Simulation summary

Within r2SCAN, a palladium(0001) slab (R3̄m, #166) (t_film = 6.8 Å) is found to have a mean density of states in a window of roughly ±0.2 eV centred on EF of 2.298 states/eV per atom. A (100)-oriented slab of ScZr₂Co (approximately 9 Å thick, indexed in the unit cell of the ordered structure) was studied in HSE06 (remark: doubtful: a missing or small moment may come from starting with too little spin, or none), where its mean density of states in a window of roughly ±0.2 eV centred on EF equals 0.836 states/eV per atom.